Simulation summary

Within DFT (PBEsol), a single Ti adatom on Re(0001) (remark: the same calculation in r2SCAN+rVV10 missed its lab check on barriers) is found to have a ΔE_hop, easy direction of 0.203 eV.

a single In atom adsorbed on Os(0001) was studied in r2SCAN+rVV10 (remark: this method missed its lab check on barriers), where its ΔE_hop, easy direction equals 0.098 eV.